Sr2Au4Ge3As in #115 by r2SCAN meta-GGA -> ΔH_f -0.52 eV/atom